First-principles data

| Formula | Case | Method | Remark | C_Q (e²qQ/h) of ⁷¹Ga [MHz] |
|---|---|---|---|---|
| melt-quenched amorphous InGaZnO4 (quench rate 3 K/ps) | Ga atom (bonded to 4 O at 1.82 to 1.93 Å), pristine structure from quench run 4 | HSE06 on r2SCAN geometries | such values missed their lab check; a learned potential made the glass; the sign means little, as η is near 1 | 11.7 |